First-principles data

- tantalum nitride TaN (space group #194), (10-10) surface, 10.2 Å thin film: MACE-MPA-0 (machine-learned potential) γ_surf 1.89 J/m2